{"formula": "Fm-3m CaF2(111)/phosphorene interface", "xc": "r²SCAN+rVV10", "remark": "an idealized interface; this method failed its lab check", "ion-relaxed inverse interfacial capacitance Ci⁻¹ [m²/F]": 3.8, "additional equivalent oxide thickness (EOT) including ionic relaxation [angstrom]": 1.3}